[RPBE//rev-vdW-DF2] atom of iodine bound to the silicon-terminated (111) face of NiSi2 already covered with 5.2 CH2CHCH2 units per square nanometer, periodic surface cell of 1.15 square nanometres (remark: the same calculation in rev-vdW-DF2 missed its lab check on clean surfaces; the surface itself rearranges; the layer has a lower arrangement that the search missed; the search may have missed a lower arrangement of the layer): adsorption energy E_ads (negative = bound) = -1.24 eV, shift in adsorption energy vs. the clean surface (positive if weaker) = 0.83 eV